* MgCrVO4 (Imma): hybrid DFT (HSE06) ΔE_f -2.69 eV per atom